First-principles data

r²SCAN predicts that a Nb$_3$P(110) slab in Pm$\bar{3}$n, No. 223 has a surface energy γ of 1.9 J/m². r²SCAN gives the (013) surface of HfVMo in Imma a surface energy γ of 2.6 J/m². r²SCAN predicts that a ZnHfN$_2$(10$\bar{1}$2) slab in P3m1, No. 156 has a surface energy γ of 1.5 J/m². r²SCAN+rVV10 gives the (102) surface of CuHg2BSe4 in I-4 a surface energy γ of 0.4 J/m². r²SCAN gives a La$_3$AlO$_6$(21$\bar{3}$1) slab in R$\bar{3}$, No. 148 a surface energy γ of 0.8 J/m². r²SCAN predicts that a Nb$_5$In(100) slab in Cmmm, No. 65 has a surface energy γ of 2.1 J/m². r²SCAN+rVV10 predicts that a PbSc$_2$Te$_4$(211) slab in I4$_1$/amd, No. 141 (remark: perhaps lowered by a distortion) has a surface energy γ of 0.5 J/m². r²SCAN gives the (110) surface of MgPd2Sb in Fm-3m a surface energy γ of 0.8 J/m². r²SCAN+rVV10 gives a Pd$_3$Pb$_2$Sb(10$\bar{1}$1) slab in P6$_3$/mmc, No. 194 a surface energy γ of 1.1 J/m². r²SCAN gives a Mg$_3$Nb$_2$O$_8$(010) slab in C2/m, No. 12 a surface energy γ of 0.9 J/m². r²SCAN predicts that a Cs$_4$Rb$_2$O(001) slab in P2$_1$/m, No. 11 (remark: perhaps lowered by a distortion) has a surface energy γ of 0.1 J/m². r²SCAN predicts that the (001) surface plane of rhodium sesquioxide(II) has a surface energy γ of 1.9 J/m². r²SCAN gives a Mg$_2$NiIn$_8$(112) slab in P4/mmm, No. 123 (non-spin-polarized) a surface energy γ of 0.5 J/m². r²SCAN gives a BaMg$_{11}$Au(110) slab in C2/m, No. 12 a surface energy γ of 0.7 J/m². r²SCAN+rVV10 predicts that the (114) surface of HgBeSe2 in I-42d has a surface energy γ of 0.6 J/m². r²SCAN predicts that an Y$_4$BiS$_2$(130) slab in Cmcm, No. 63 has a surface energy γ of 0.8 J/m². r²SCAN predicts that a Mg$_5$Cd$_6$(101) slab in Cmmm, No. 65 has a surface energy γ of 0.6 J/m². r²SCAN gives the (211) surface of Y12Ni6Pb in Im-3 a surface energy γ of 1.2 J/m². r²SCAN predicts that a Cs$_3$IO$_5$(001) slab in P4/nmm, No. 129 has a surface energy γ of 0.3 J/m². r²SCAN gives a TbZrB$_4$(0001) slab in P6/mmm, No. 191 a surface energy γ of 2.8 J/m². r²SCAN gives a La$_6$IrO$_{12}$(21$\bar{3}$1) slab in R$\bar{3}$, No. 148 a surface energy γ of 0.8 J/m². r²SCAN predicts that the (011) surface of NbW3Mo2 in Imma has a surface energy γ of 3.3 J/m². r²SCAN+rVV10 predicts that a PbLa$_2$Te$_4$(20$\bar{1}$) slab in C2/m, No. 12 has a surface energy γ of 0.4 J/m². r²SCAN predicts that a Pd$_4$Cu$_3$(310) slab in C2/m, No. 12 has a surface energy γ of 1.7 J/m². r²SCAN predicts that a bcc cobalt(321) slab has a surface energy γ of 2.7 J/m². Experiment gives Co (Fm-3m) a mean surface energy of 2.282 J/m² (high temperature, near melting point). r²SCAN predicts that a Fe$_3$Zn$_{10}$(010) slab in Fmm2, No. 42 has a surface energy γ of 1.2 J/m². r²SCAN predicts that a TaW$_5$(131) slab in Cmmm, No. 65 has a surface energy γ of 3.5 J/m². r²SCAN predicts that a ZrTiCo(101) slab in Pnma, No. 62 (non-spin-polarized) has a surface energy γ of 2.1 J/m². r²SCAN gives the (013) surface of LiSrAs in Pnma a surface energy γ of 0.8 J/m². r²SCAN+rVV10 predicts that the (121) surface plane of CaSeO$_4$ (calcium selenate) in I4$_1$/a, No. 88 has a surface energy γ of 0.8 J/m². r²SCAN+rVV10 gives a Cd$_2$TeS(112) slab in P$\bar{4}$m2, No. 115 a surface energy γ of 0.4 J/m². r²SCAN+rVV10 predicts that a La$_3$Co$_2$TlSn$_6$(010) slab in Cmmm, No. 65 has a surface energy γ of 1.1 J/m².